Ga2O in P21/c by r²SCAN -> ΔHf -1.14 eV atom⁻¹ [measured: Ga2O (phase not stated): formation enthalpy -1.18 eV/atom (298 K)]